optB88-vdW run on BaMgCu2Si2 (P-3m1, trigonal), Zn_Cu defect, dopant: Zn, 25% finished: mean density of states in a window of roughly ±0.4 eV centred on E_F = 0.408 states/eV per atom
HSE run on Be12Nb (I4/mmm, tetragonal), neutral Be_Nb defect, simulation box of 52 atoms finished: mean density of states in a window of roughly ±0.4 eV centred on E_F = 0.141 states/eV per atom
r²SCAN run on Ca2MnPd9 (P4/mmm, tetragonal), neutral v_Pd defect (site 1 of 4), simulation box of 24 atoms finished: average outward relaxation of the first-neighbor shell around the defect = -0.066 Å, greatest distance moved by any host atom = 0.100 Å
PET-OMat-S (machine-learned potential) run on AgGaTe2 (P-4m2, tetragonal), neutral Ga_i defect, 32-atom supercell, elemental reference states finished: energy of formation = 0.87 eV